Computed values

Calculations on RaNiO(O2) (P21/m) with DFT-HSE06 yield a volume of 16 Å³ per atom.
With DFT-r2SCAN, we obtain for TiHfScN₃ (No. 44) a shear modulus of 184 GPa and a Young's modulus of 446 GPa.
With DFT-r2SCAN, we obtain for MoCsBr₄ (No. 160) a net magnetic moment of 0.0 μB per atom.
Calculations on NbSi2P4 (R3m) with r2SCAN+D4 (remark: the magnetic order is undecided) yield a largest atomic moment of 0.32 μB, a magnetisation of 0.05 T, a size of the spin polarisation at Fermi level of 23 % and a lead of parallel spins over the best other order of 2 meV per magnetic atom.